DFT results

At the ωB97M-V/C-PCM//B3LYP-D4 level, the aqueous cleavage of the B-N bond of B(OH)2-NHB(NH2)2 (a cluster model of boron nitride) by F⁻ (3 further explicit waters, etchant at 1 mol/L, associative path) (remark: this method missed its lab check; the change with temperature is unreliable) shows a log10(k_Eyring/s⁻¹) per bond at 80 °C with 1 mol/L etchant of -0.5.

According to ωB97M-V/C-PCM//B3LYP-D4, the aqueous cleavage of the Si-Si bond of Si(SiH3)2(OH)-SiH3 (a cluster model of silicon) by OH⁻ (3 further explicit waters, etchant at 1 mol/L, associative path) (remark: this method missed its lab check; the change with temperature is unreliable) has a log10(k_Eyring/s⁻¹) per bond at 80 °C with 1 mol/L etchant of 4.9.

According to r2SCAN-D4/SMD//B3LYP-D4, the aqueous cleavage of the Si-N bond of Si(NH2)2F-NHSiH3 (a cluster model of silicon nitride) by F⁻ (no further explicit waters, etchant at 1 mol/L, associative path) (remark: this method missed its lab check; the change with temperature is unreliable; with so few waters the separated reactants lie too high, so the etchant seems too reactive; ωB97M-V's Si-N barriers are far below those from measured etch rates) has a log10(k_Eyring/s⁻¹) per bond at 80 °C with 1 mol/L etchant of -4.9.

According to DLPNO-CCSD(T)/CBS//B3LYP-D4 plus ωB97M-V/SMD solvation, F⁻-induced Si–O bond scission in the SiO2 model cluster Si(OSiH3)2(OH)-OSiH3 in water (3 further explicit waters, etchant at 1 mol/L, associative path) (remark: this method missed its lab check; the change with temperature is unreliable) has a log10(k_Eyring/s⁻¹) per bond at 80 °C with 1 mol/L etchant of -1.2.

At the PBE0-D3(BJ)/SMD//B3LYP-D4 level, the reaction of H2O2 with AlF2(H2O)–OAl(OH)2(H2O) (model compound for Al2O3) in water that cleaves the Al–O linkage but not the reagent's O–O bond (3 further explicit waters, etchant at 1 mol/L, a path on which the metal first binds the new group) (remark: this method missed its lab check; the change with temperature is unreliable; the metal has fewer neighbors than in many solids, so may react far more easily than its film; the metal may hold too few waters; ωB97M-V's barriers on metals are below measured ones; forms with a further bridge, which can be much lower, were left out) shows a log10(k_Eyring/s⁻¹) per bond at 80 °C with 1 mol/L etchant of 5.7.

According to PBE0-D3(BJ)/SMD//B3LYP-D4, the aqueous oxidation of the Ge-Ge bond of GeH2(GeH3)-GeH3 (a cluster model of germanium) by H2O2 with HCl (3 further explicit waters, etchant at 1 mol/L, its parts already together, one-step oxidation) (remark: this method missed its lab check; the change with temperature is unreliable; ωB97M-V's barriers for Ge and SiGe are far above those from measured etch rates) has a log10 of the Eyring rate constant per bond (s⁻¹) at 80 °C and 1 M preassociated etchant of -8.9.

At the DLPNO-CCSD(T)/CBS//B3LYP-D4 plus ωB97M-V/SMD solvation level, the aqueous cleavage of the In-As bond of In(OH)2(H2O)-AsH2 (a cluster model of InAs) by OH⁻ (3 further explicit waters, etchant at 1 mol/L, hydrolysis) (remark: this method missed its lab check; the change with temperature is unreliable; the metal has fewer neighbors than in many solids, so may react far more easily than its film; the metal may hold too few waters; ωB97M-V's barriers on metals are below measured ones) shows a log10(k_Eyring/s⁻¹) per bond at 80 °C with 1 mol/L etchant of -4.0.

According to LC-ωPBE-D3(BJ)/SMD//B3LYP-D4, the cleavage of the Si–Cl bond by water, assisted by HF, in the Si(SiH3)3–Cl cluster model of halogen-etched silicon in aqueous solution (3 further explicit waters, etchant at 1 mol/L, associative path) (remark: this method missed its lab check; the change with temperature is unreliable; the vibrations don't confirm a saddle) has a log10(k_Eyring/s⁻¹) per bond at 80 °C with 1 mol/L etchant of 5.8.

At the LC-ωPBE-D3(BJ)/SMD//B3LYP-D4 level, the aqueous cleavage of the Si-O bond of Si-OH at a corner of the cage Si4O6, whose other corners bear H (a cluster model of SiO2) by HF with H3O⁺ (3 further explicit waters, etchant at 1 mol/L, its parts already together, associative path) (remark: this method missed its lab check; the change with temperature is unreliable) shows a log10 of the Eyring rate constant per bond (s⁻¹) at 80 °C and 1 M preassociated etchant of 3.5.

According to LC-ωPBE-D3(BJ)/SMD//B3LYP-D4, Ga–N bond rupture by aqueous HF attack on the [Ga(OH)3–NH2]⁻ cluster used to model GaN in alkali (3 further explicit waters, etchant at 1 mol/L, a path on which the metal first binds the new group) (remark: this method missed its lab check; the change with temperature is unreliable; the metal has fewer neighbors than in many solids, so may react far more easily than its film; the metal may hold too few waters; ωB97M-V's barriers on metals are below measured ones) has a log10(k_Eyring/s⁻¹) per bond at 80 °C with 1 mol/L etchant of 10.3.

At the PBE0-D3(BJ)/SMD//B3LYP-D4 level, Hf-O bond scission by aqueous OH⁻ in HfF3-OSi(OH)3 (a model cluster for Hf silicate) (3 further explicit waters, etchant at 1 mol/L, hydrolysis) (remark: this method missed its lab check; the change with temperature is unreliable; rough, as its top isn't a saddle; the metal has fewer neighbors than in many solids, so may react far more easily than its film; the metal may hold too few waters; ωB97M-V's barriers on metals are below measured ones; forms with a further bridge, which can be much lower, were left out) shows a log10(k_Eyring/s⁻¹) per bond at 80 °C with 1 mol/L etchant of 5.8.

According to r2SCAN-D4/SMD//B3LYP-D4, the wet-etch step in which aqueous HF2⁻ breaks the Si-H bond of SiGe (modeled as the cluster Si(GeH3)(OH)2-H) (3 further explicit waters, etchant at 1 mol/L, associative path) (remark: this method missed its lab check; the change with temperature is unreliable) has a log10(k_Eyring/s⁻¹) per bond at 80 °C with 1 mol/L etchant of 4.8.